Q: What does DFT-LDA give for C15 ZrFe2?
A: The magnetic moment per atom is 0.95 μB/atom.
Experiment gives it a saturation moment per atom of 1.03 μB (MgCu2 type).

Q: What does GGA-PBEsol give for InAl4As4Sb (space group R3m) (biaxial ε∥ = -0.5%, (0001) plane)?
A: The atomic volume is 25.0 Å³/atom.

Task: estimate the HSE06+BSE result for BaLaAlO4 (space group I4mm) (lattice parameters set to BaLaFeO4 values) (remark: doubtful).
Answer: binding energy of the lowest Q = 0 exciton 0.410 eV, lowest optically allowed excitonic transition energy 4.165 eV and RI at 589 nm (incl. excitons) 2.096

Task: estimate the BLYP result for a 2D form of AlOCl (lattice parameters set to VOCl values).
Answer: CBM depth below vacuum 2.59 eV

Q: What does r2SCAN+D3(BJ) give for S (space group I4/mmm) (at 2 GPa)?
A: The softest optical mode frequency at q = 0 (negative if unstable) is 199.5 cm^-1.

Q: What does MACE-MPA-0 (machine-learned potential) give for Co2Al2Si (space group P-3m1)?
A: The softest optical mode frequency at q = 0 (negative if unstable) is 198.5 cm^-1.

Q: What does TM give for Ag2HgSnS2Se2 (space group Amm2) (remark: doubtful: the cells may differ in a second way, such as a distortion that only some of them made, so their differences needn't come from the stated change)?
A: The atomic volume is 25.5 Å³/atom.

Task: estimate the PET-OMat-S (machine-learned potential) result for IrCo4 (space group C2/m).
Answer: atomic volume 11.7 Å³/atom

Q: What does HSE06 hybrid DFT give for ScHf3Co8 (space group R3m)?
A: The calculated band-gap energy is 0.00 eV.

Task: estimate the PET-OMat-S (machine-learned potential) result for Zr2Ta3NbN2 (space group P4mm).
Answer: C44 65.63 GPa, Poisson's ratio (Voigt–Reuss–Hill average) 0.331, longitudinal wave velocity of the polycrystalline aggregate 5.039 km s⁻¹, S-wave velocity of the polycrystalline material 2.532 km s⁻¹ and elastic Debye temperature θD 338.9 K

Task: estimate the DFT-LDA result for MnFe2B4 (space group Immm) (remark: doubtful).
Answer: magnetocrystalline anisotropy per atom (positive favours an easy axis over an easy plane) 0.031 meV atom⁻¹, MCA energy density (+ easy axis, − easy plane) 0.678 MJ/m³ and orbital magnetic moment of the most magnetic element -0.008 Bohr magnetons

Task: estimate the GGA-PBEsol result for Zr2PtIr3Si4 (space group P-4m2).
Answer: heat of formation -0.96 eV per atom

Task: estimate the GGA-PBEsol result for Zr2Mn6B (space group Fm-3m) (up-up-down spin configuration).
Answer: unit cell dimension a 7.680 angstrom, D_calc 7.668 g/cc and average distance from each atom to its closest neighbor 2.190 angstrom

Q: What does GAM give for MnNi3S4 (space group P-43m)?
A: The Poisson's ratio (Voigt–Reuss–Hill average) is 0.277, the longitudinal wave velocity of the polycrystalline aggregate is 4.988 km s⁻¹, the S-wave velocity of the polycrystalline material is 2.769 km s⁻¹ and the elastic Debye temperature θD is 355.2 K.

Q: What does HSE06 hybrid DFT give for YAlTa2O8 (space group I-4)?
A: The calculated band-gap energy is 5.00 eV.

Q: What does r2SCAN+rVV10 give for WRhNi2 (space group I4/mmm) (-1.5% biaxial strain in the (100) plane)?
A: The average vF is 3.409 10⁵ m/s.

Q: What does PET-OMat-S+D3(BJ) (machine-learned potential) give for HfSn4S8Se2 (space group C2/m)?
A: The softest optical mode frequency at q = 0 (negative if unstable) is 35.00 cm^-1.

Q: What does r2SCAN meta-GGA give for Sr3MgZr4O12 (space group P-42m)?
A: The effective mass of electrons is 1.02 m0.

Task: estimate the optB88-vdW result for TlNiAlF6 (space group P312).
Answer: heat of formation -2.86 eV per atom

Task: estimate the HSEsol result for infinite-layer LaNiO2 (at 5 GPa).
Answer: calculated band-gap energy 0.00 eV

Q: What does HSE06 hybrid DFT give for AuAl (space group P2_1/m)?
A: The atomic volume is 17.1 Å³/atom.

Q: What does TPSS give for W2Mo2CrN5 (space group P3m1) (-0.75% uniaxial strain along [0001])?
A: The calculated band-gap energy is 0.00 eV.

Task: estimate the GGA-PBEsol result for Ti3C2As (space group P6_3/mmc) (biaxial ε∥ = -1%, (10-10) plane).
Answer: calculated band-gap energy 0.00 eV

Task: estimate the HSE06+D3 result for C12Cl8N4S2 (space group C2/m) (at 3 GPa).
Answer: atomic volume 14.9 Å³/atom

Task: estimate the DFT-LDA result for W2Ru7Pt (space group P3m1).
Answer: calculated band-gap energy 0.00 eV

Q: What does DD-r2SCANH give for GeH3Cl (space group Cmc21) (at 4 GPa)?
A: The calculated minimum vertical band gap is 7.285 eV.

Task: estimate the HSE06 hybrid DFT result for Ag3TaSeTe3 (space group R3m).
Answer: calculated minimum vertical band gap 0.761 eV

Q: What does SevenNet-l3i5 (machine-learned potential) give for Zn4HfGeO8 (space group C2/m)?
A: The atomic volume is 11.6 Å³/atom.

Q: What does r2SCAN meta-GGA give for VNiSi (space group Pnma) (-3% biaxial strain in the (010) plane) (remark: doubtful)?
A: The energy difference ΔE with respect to the unstrained lattice is 17.53 meV atom⁻¹.

Task: estimate the r2SCAN meta-GGA result for V4FeZn (space group P4/mmm) (remark: doubtful).
Answer: calculated band-gap energy 0.00 eV

Q: What does LAK give for zinc-blende AlN (at 6 GPa) (remark: doubtful)?
A: The hole conductivity effective mass (directional harmonic mean) is 0.725 m0.

Task: estimate the DFT-LDA result for TiGaCl6 (space group R-3).
Answer: C33 93.92 GPa, C44 37.64 GPa, Poisson's ratio (Voigt–Reuss–Hill average) 0.224, longitudinal wave velocity of the polycrystalline aggregate 5.024 km s⁻¹, S-wave velocity of the polycrystalline material 2.996 km s⁻¹ and elastic Debye temperature θD 363.0 K